DFT results

At the r2SCAN level, Zr6Si2O15F (P1, no. 1) (dopants close together) shows a minimum F–F separation of 2.327 angstrom.